According to r2SCAN+rVV10, the (11-1) surface of Cu2Ga2Te3Se (space group C2) (ending in CuTe over GaTe, from the bulk band edges) has an ionization potential of 4.80 eV.

At the r2SCAN level, the (10-11) face of MnNi4Ga3 (space group R-3m, rhombohedral) (outermost layer a half-occupied layer of Ni, subsurface Mn) shows a WF of 4.03 eV.

At the r2SCAN level, the (100) face of Y4AuAl12 (space group Im-3m, cubic) (outermost layer Al, subsurface Y4Al2) shows a WF of 3.54 eV.

According to r2SCAN, an arsenic–gallium divacancy (V_As–V_Ga) in CuAu-I ordered InGaAs2 (chemically ordered alloy) (remark: v_Ga can rearrange into a lower defect) has a binding energy of the complex (isolated defects minus complex) for (V_As–V_Ga)^× from V_As^• + V_Ga′ of 1.45 eV and a binding energy of the complex (isolated defects minus complex) for (V_As–V_Ga)′′ from V_As^• + V_Ga′′′ of 1.73 eV.

According to r2SCAN with HSE06 band edges, Ga on Ge's site in kyanite-type Al2GeO5 (space group P-1) (site 2i at 0.21 0.7 0.07) (remark: further charges may be stable) has a ZPL of the conduction-band-to-defect transition (initial charge state 0) of 4.20 eV, an E_rel (e⁻ capture at q = 0) of 1.36 eV, a mean phonon energy ħω for electron capture at q = 0 of 69 meV, a lower bound on the Huang–Rhys factor S for electron capture in charge state 0 of 19.8, a classical NMP barrier (e⁻ capture, initial charge state 0) of 1.49 eV and a peak emission energy Eem for electron capture at charge 0 (if radiative) of 2.84 eV.

According to r2SCAN, the (110) face of TiMnFeGe (space group F-43m, cubic) (outermost layer TiMnFeGe, subsurface TiMnFeGe) has a γ_surf of 1.59 J/m².

At the r2SCAN with HSE06 band edges level, interstitial Sc in YSc3Se6 (space group P21/m) (remark: further charges may be stable) shows a number of singly occupied orbitals in the +3 charge state of 0.00 and a number of singly occupied orbitals in the +2 charge state of 1.

According to HSE06, substitutional F on the S site (F_S) in titanium trisulfide (space group P21/m, monoclinic) (on the 2e position, fractional coordinates 0.74, 0.25, 0.45) (remark: further charges may be stable) has a donor level (+1/0) above Ev of 1.00 eV and a donor level (+1/0) below Ec of 0.09 eV.

At the r2SCAN with HSE06 band edges level, an As vacancy (V_As) in CuGa2AsS2 (space group I-4m2, tetragonal) (at the chemical potential limit most favorable to the defect) shows a formation energy (EF = Eg/2) of 1.66 eV.

According to HSE06, interstitial C (C_i) diffusion in indium phosphide (q=+2) has a three-dimensional diffusion barrier of 1.33 eV.

According to r2SCAN+rVV10 with HSE06 band edges, samarium substituting for platinum in SnPt2S6 (space group C2/m) (under the most favorable growth conditions for the defect) (remark: further charges may be stable) has a charge-state 0 formation energy (EF at the VB maximum) of 2.38 eV and a charge-state -1 formation energy (EF at the VB maximum) of 2.88 eV.

According to r2SCAN with HSE06 band edges, O vacancy in Cu2ScInO4 (space group P-3m1) (site 2d at 1/3 2/3 0.41, in the growth that favours it most) (remark: further charges may be stable) has a charge-state 0 formation energy (EF at the VB maximum) of 2.57 eV.

At the r2SCAN with HSE06 band edges level, substitutional In on the Li site (In_Li) in ferroelectric lithium niobate (space group R3c, rhombohedral) (remark: further charges may be stable) shows a zero-phonon line (ZPL) for hole capture at q = +1 of 4.43 eV, a reorganization energy for hole capture by the q = +1 defect of 0.59 eV, an average phonon energy for hole capture in charge state +1 of 83 meV, a lower bound on the Huang–Rhys factor S for hole capture in charge state +1 of 7.2, a crossing-point barrier for nonradiative multiphonon hole capture by the center in charge state +1 of 6.20 eV and a photoluminescence peak energy for radiative recombination of a valence-band hole with the defect in charge state +1 of 3.84 eV.

At the r2SCAN with HSE06 band edges level, substitutional Mg on the Al site (Mg_Al) in AgAlGe2O6 (space group C2/c, monoclinic) (remark: further charges may be stable) shows a number of singly occupied orbitals in the 0 charge state of 1 and a number of singly occupied orbitals in the -1 charge state of 0.00.

According to HSE06, the (20-1) surface of Zn2HfO4 (space group C2/m) (ending in O over Zn, from the bulk band edges) has an ionization potential of 8.20 eV.

At the r2SCAN+rVV10 level, strontium subnitride (space group P-3m1, trigonal) shows an average volume per atom of 29.4 Å³/atom.